the gas-phase dissociative ionization e⁻ + SnF4(py) → SnF3(py) + F⁺ + 2 e⁻, py: pyridine
functional: PBE0-D3(BJ)//ωB97X-D3(BJ)
remark: not checked against measurements
thermochemical threshold at 0 K: 22.07 eV